First-principles data

| Compound | Symmetry | Case | Functional | Remark | Result |
|---|---|---|---|---|---|
| diamond cubic Si | - | S–Pt defect pair (S_Si–Pt_Si), +1 charge state, S = 1/2, symmetry close to C1 | r2SCAN on HSE06 geometries | - | total platinum spin population 0.23 electrons; total sulfur spin population 0.02 electrons; total silicon spin population 0.76 electrons |
| amorphous indium gallium zinc oxide with an atomic ratio of In:Ga:Zn = 1:2:1 | - | O atom (bonded to 2 In and 1 Ga at 1.87 to 2.10 Å), pristine, quenched model 5 | HSE06 on r2SCAN geometries | such values missed their lab check; a learned potential made the glass | ¹⁷O quadrupolar coupling constant C_Q 5.86 MHz |
| post-reactive complex for WH2(O)F2 + AlH3 → WH3(O)F + AlH2F (ligand exchange, gas phase) | - | singlet state | PW6B95-D3(BJ)//ωB97X-D3(BJ) (ωB97X-V for some structures) | not checked against measurements | relative enthalpy at 298 K (vs. separated reactants) -241.0 kJ/mol |
| amorphous gallium zinc oxide with an atomic Ga:Zn ratio of 1:2 | - | O atom (bonded to 1 Ga and 2 Zn; 3.64 Å from the defect) at an O vacancy (charge +2; the missing O was bonded to 1 Ga and 2 Zn; nearest metals Ga at 1.9 Å, Zn at 2.6 Å, Zn at 3.0 Å, Ga at 3.0 Å and Zn at 3.6 Å) | DFT (r2SCAN) | such values missed their lab check; a learned potential made the glass | ¹⁷O quadrupolar coupling constant C_Q 5.05 MHz; quadrupole asymmetry parameter η 0.60 |
| gaseous [AlBr3]2 | - | name: aluminium tribromide dimer | binary-encounter-Bethe (BEB) theory on G0W0 levels//ωB97X-D3(BJ) | not checked against measurements | electron-impact TICS at 100 eV 27.2 Å²; electron-impact TICS at 200 eV 20.2 Å²; electron-impact TICS at 500 eV 11.2 Å²; electron-impact TICS at 1000 eV 6.62 Å² |
| 4H-CSi | - | Al dopant on a C site, 4H host, Al at a hexagonal C site (off-site relaxed, interstitial + vacancy-like), charge +3, 2 unpaired electrons, without free-carrier scattering, 1e20 defects per cm³ | HSE06 (partly with r2SCAN force constants) + T-matrix and Boltzmann transport | the same calculation in r2SCAN missed its lab check on dopants that give free carriers; the defect's scattering is probably a little low; leaves out scattering by the defect's spin or reorientation; from a small supercell, whose images affect the defect strongly | defect contribution to the mean phonon scattering rate at 2 THz 1.1 ns⁻¹; defect contribution to the mean phonon scattering rate at 3 THz 7.7 ns⁻¹; defect contribution to the mean phonon scattering rate at 4 THz 51 ns⁻¹; defect contribution to the mean phonon scattering rate at 6 THz 310 ns⁻¹; defect contribution to the mean phonon scattering rate at 8 THz 210 ns⁻¹; defect contribution to the mean phonon scattering rate at 12 THz 190 ns⁻¹ |
| free-standing (111) slab of monoclinic (P21/c) ZrO2 with 6 cation layers | - | clean surfaces, 2 La substituting for Zr and 1 O vacancy per 49 Å² cell, dopants in the surface cation layer | PBEsol on r2SCAN+rVV10 geometries | not checked against measurements | dopant solution energy (source: hexagonal La2O3, sink: monoclinic ZrO2) -0.692 eV per La; Δ(E_vac,near − E_vac,far) on doping (faces near to and far from the dopants) -0.52 eV |
| bare hexagonal La2O3(0001) | - | C atom (bonded to N and 2 C, and to La of the surface) of intact adsorbed aniline, coverage 0.83 per nm² | r2SCAN on r2SCAN+rVV10 geometries | - | C Bader charge (ground state) 0.37 e |
| zinc-blende GaP | F-43m | Mg on Ga's site, charge -1, atom: Ga with 4 P at 2.32 to 2.37 Å, 3.9 Å from the defect | r2SCAN ΔSCF | such values missed their lab check, which had only other elements; one k-point can split like atoms by about 0.3 eV | EB(Ga 2p) − EB(Ga 2p, perfect crystal) -0.33 eV; Ga 2p initial-state CLS vs. defect-free bulk -0.33 eV; core-hole screening component of the gallium 2p XPS chemical shift vs. the defect-free crystal 0.00 eV |
| the reaction CO2* → CO* + O* on Ni-terminated δ-Ni2Si(100) (axes b < a < c) precovered with 5.7 CO per nm² | - | 1.05 nm² cell | harmonic transition-state theory on rev-vdW-DF2 | this method missed its lab check on clean surfaces' barriers; the layer rearranges into a higher form than its reference, and a lower one may exist | log10 of the forward rate constant in s⁻¹ at 200 °C 4.6; log10 of the forward rate constant in s⁻¹ at 300 °C 5.8; log10 of the forward rate constant in s⁻¹ at 400 °C 6.5; 300 °C reverse rate constant per site at unit coverages, log10(k/s⁻¹) 1.2; log10(sr) at 300 °C, with sr the reactive sticking coefficient without blocking by the layer -6.2 |
| Si–O bond-breaking reaction of the SiO2 model cluster Si(OSiH3)2F-OSiH3 with AcOH in water | - | 3 additional explicit H₂O, etchant at 1 mol L⁻¹, alternative pathway (associative) rather than the lowest found | PBE0-D3(BJ)/SMD//B3LYP-D4 | this method missed its lab check | Gibbs energy of activation at 25 °C taken as the largest increase from the reactants or any preceding minimum 84.5 kJ/mol |
| monoclinic ZrO2 | P21/c | Ru on Zr's site, charge -3, spin 1/2, about C1 symmetry, nucleus: O with 1 Ru at 2.06 Å and 3 Zr at 2.10 to 2.22 Å, 2.06 Å from the atom with the most spin | r2SCAN on HSE06 geometries | this charge is never the stable one; in a test radical the isotropic part was over 25% off the all-electron value | ¹⁷O A_iso -12.6 MHz; A_dip(¹⁷O) (A∥ = A_iso + 2A_dip) -7.40 MHz |
| amorphous silicon oxycarbide with 9% C and no H (modelled as Si42C10O64) | - | reaction Si-C + HCl → Si-Cl + H-C of one molecule with one Si-C bond, at one 1.88 Å bond picked for a low product, with the attacked Si bonded to 3 O and 1 C, and the leaving C to 4 Si at angles of 108°, 110° and 128° to the bond, with the molecule beside it, before it reacts | r2SCAN+rVV10 | the glass is a bond-switching model | Si(attacked)–C(leaving) distance 1.88 angstrom; separation between the Si under attack and the incoming molecule's Cl 4.64 angstrom; distance between the attacking molecule's chlorine and the transferring hydrogen 1.29 angstrom; leaving C–transferred H separation 4.62 angstrom |
| zinc blende Al0.67Sc0.33N with Zn on 2.08% of the cation sites and Hf on 2.08% of the cation sites | - | stress-free, one quasi-random Al30Sc16HfZnN48 cell | DFT (LDA) | not checked against measurements | a-axis length 4.510 angstrom |
| N_O-H complex near the a-HfO2/a-InGaZn4O7 interface | - | at a depth of 2.7 Å in amorphous InGaZn4O7 from interface 1 | TASK | one site in one model; one charge is only metastable; the glass itself may hold the carrier; the passivant doesn't stay bonded at the defect; includes a wider rearrangement of the stack; an unsure charge correction; its depth differs with its charge; the same calculation in HSE06 missed its lab check | +6/+5 CTL referenced to the VBM of amorphous InGaZn4O7 -0.16 eV; +4/+3 CTL referenced to the VBM of amorphous InGaZn4O7 2.75 eV |
| hydroxyl-covered monoclinic HfO2(001) with a bridging OH density of 7.6 × 10¹⁴ cm⁻² | - | F atom (bonded to C; F-C 1.34 Å; one of 3 alike) of intact adsorbed hexafluoroacetylacetone (enol), coverage 0.95 × 10¹⁴ cm⁻² | r2SCAN ΔSCF on r2SCAN+rVV10 geometries | not checked against measurements; at best metastable, as a reacted form is lower | F 1s binding energy shift with respect to F bonded to C in Hhfac vapor, average of 3 like atoms -1.42 eV; initial-state part of the F 1s shift (relative to F bonded to C in gaseous Hhfac, a mean over 3 such atoms) -0.52 eV; final-state (screening) part of the F 1s shift (relative to F bonded to C in gaseous Hhfac, a mean over 3 such atoms) -0.90 eV |
| Al0.25Ga0.75N capped with Si3N4 on its polar surfaces | - | Si atom (bonded to 4 N at 1.71 to 1.78 Å; 3.4 Å from the defect's centre; 3.2 Å into the amorphous Si3N4 from the interface at the N face (000-1) of Al0.25Ga0.75N) at an N vacancy (charge +3; 4.0 Å into the amorphous Si3N4 from the interface at the N face (000-1) of Al0.25Ga0.75N) in a stack | HSE06 ΔSCF | atoms' shifts narrowly missed their lab check; one small model of the interface; the frozen core made Si's shifts 12% too large in test molecules | Si 2p CLS vs. mean BE inside defect-free a-Si3N4 1.11 eV |
| decomposition of NiCl2* to NiCl* + Cl* over Al/Ni-terminated NiAl(110) in the presence of coadsorbed CH3CH(CH2)CH3 (3.2 nm⁻²) | - | A = 0.94 nm² | RPBE//rev-vdW-DF2 | - | reverse activation barrier from the separately adsorbed products 0.71 eV; ΔΔE_TS (covered − clean, each vs. gas phase) 0.65 eV |
| a Ge dangling bond (backed by three Ge) with added Cl near the interface of SiO2 on Ge(001) | - | 1.0 Å into the Ge from interface 2 | DFT (r2SCAN) | one site in one model; shallow levels aren't counted; a lower structure may be missing | charge state stable for all Fermi levels in the Ge band gap 0.00 e |
| amorphous indium gallium oxide with an atomic In:Ga ratio of 1:5 | - | O atom (bonded to 1 In and 2 Ga at 1.81 to 2.57 Å), pristine, quenched model 3 | DFT (r2SCAN) | such values missed their lab check; a learned potential made the glass; the sign means little, as η is near 1 | ¹⁷O quadrupolar coupling constant C_Q 4.78 MHz; quadrupole asymmetry parameter η 0.96 |
| bixbyite O3Y2 | - | Ti dopant on an Y site, charge 0, spin 1/2, on the Y site with 6 O at a mean 2.28 Å, about S6 symmetry, nucleus: O with 1 Ti at 2.15 Å and 3 Y at 2.28 to 2.32 Å, 2.15 Å from the atom with the most spin, mean of 6 alike | r2SCAN on HSE06 geometries | - | oxygen-17 quadrupole coupling constant (QCC) -1.54 MHz; net unpaired spin inside the atomic Voronoi polyhedron 0.012 electrons |
| otherwise H-covered InN(0001) | - | reaction AlCH3(g) + NH2* → NH(AlH(CH3))* (insertion in a surface bond) at a surface In atom, H on three top atoms in four, a neighbouring In bears H, 1.30 nm² cell | RPBE//r2SCAN+rVV10 | not checked against measurements; the surface rearranged as it relaxed | energy change on going from the separated reactants to the product -2.25 eV |
| inward diffusion of Cl at the Si-terminated C54-TiSi2(111) surface | - | axes a < b < c, 1.5 Cl atoms/nm², from its most stable site on the surface to that 2.15 to 4.3 Å deep | r2SCAN+rVV10 on rescaled rev-vdW-DF2 geometries | not checked against measurements; the clean surface is partly reconstructed; the saddle leads to a state with a displaced host atom | overall electronic energy barrier (w/o ZPVE) 5.28 eV |
| reactant complex (RC) of the protolysis Al(CH3O)2F(g) + CH3OH(g) → Al(CH3O)3(g) + HF(g) | - | singlet state | ωB97X-D3(BJ) | - | ΔS(298 K, 1 bar) relative to separated reactants -156.6 J/(mol K); Hirshfeld fragment charge (first reactant) -0.31 e |